{"formula": "amorphous Ta2O5 film surface with an areal OH density of 4.7/nm²", "case": "reaction [C4H12NSi]* + Ru(tmm)(CO)3 → [C4H12NSi]Ru(tmm)(CO)2* + CO (Ru(tmm)(CO)3 = tricarbonyl(trimethylenemethane)ruthenium) at a full inhibitor layer of bis(dimethylamino)dimethylsilane (bound by SiMe2(NMe2)2 + H* → SiC4H12N* + C2H7N; 3.1 per nm²), less one molecule per cell,, 1.27 nm² cell", "xc": "ωB97M-V//r²SCAN+rVV10", "remark": "not checked against measurements; one patch of a glass that a learned potential made; the slab has a lower form", "E(adsorbed products) − E(separated reactants) [eV]": 0.45, "reaction energy from the separated reactants to the separated products [eV]": 0.46}
{"formula": "the reaction Me-amd* + O* → CH3NC(CH3)NCH2* + OH* on Ni(111)", "case": "Me-amd: N,N'-dimethylacetamidinate", "xc": "optB88-vdW//rev-vdW-DF2", "remark": "not checked against measurements", "reaction energy for separately adsorbed reactants and products [eV]": 0.07}
{"formula": "methylated amorphous SiO2 with 2.8 × 10¹⁴ Si-CH3/cm² and 1.4 × 10¹⁴ OH/cm² (SiOCH model)", "case": "reaction [C2H3O2]* + Ru(tmm)(CO)3 → [C2H3O2]Ru(tmm)(CO)2* + CO (Ru(tmm)(CO)3 = tricarbonyl(trimethylenemethane)ruthenium) at a full inhibitor layer of acetic acid (bound by AcOH + OH* → C2H3O2* + H2O; 0.7 per nm²), 1.45 nm² cell", "xc": "r²SCAN+rVV10", "remark": "not checked against measurements; one patch of a glass that a learned potential made; the slab may have a lower form", "E(adsorbed products) − E(separated reactants) [eV]": 1.19, "reaction energy from the separated reactants to the separated products [eV]": 1.36}
{"formula": "H-passivated Ge(001)-(2×1) with +1.5% biaxial in-plane strain", "case": "reaction H* + H* → H2(g) (recombinative desorption) at neighbouring atoms of two dimers in one row (Ge-H and Ge-H), 2.64 nm² cell", "xc": "HSE06-D3(BJ)//r²SCAN+rVV10", "remark": "not checked against measurements", "overall reaction energy, products separated [eV]": 1.68, "reaction energy with products still adsorbed [eV]": 1.61, "desorption energy of the volatile product [eV]": 0.08}
{"formula": "TiN (100), bare", "case": "reaction AlHMe2 → C2H6Al* + H* (by C-H scission, with the H going to the surface's N; AlHMe2 = hydridodimethylaluminium), 1.16 nm² cell", "xc": "RPBE//r²SCAN+rVV10", "remark": "not checked against measurements", "E(adsorbed products) − E(separated reactants) [eV]": 0.40}
{"formula": "surface reaction SiHOH_ads → OH_ads + SiH_ads on tetragonal WSi2(112), Si termination", "xc": "optB88-vdW//rev-vdW-DF2", "remark": "not checked against measurements", "reaction energy for separately adsorbed reactants and products [eV]": -0.29}
{"formula": "dissociation of adsorbed SiIOH into adsorbed OH and SiI on Si-terminated hexagonal MoSi2(10-11)", "xc": "RPBE//rev-vdW-DF2", "remark": "not checked against measurements", "reaction energy for separately adsorbed reactants and products [eV]": -0.29}
{"formula": "amorphous HfO2 with 6.7 OH per nm²", "case": "reaction SnCl4 → SnCl3* + Cl*, 1.19 nm² cell", "xc": "HSE06-D3(BJ)//r²SCAN+rVV10", "remark": "not checked against measurements; one patch of a glass that a learned potential made", "E(adsorbed products) − E(separated reactants) [eV]": -1.90}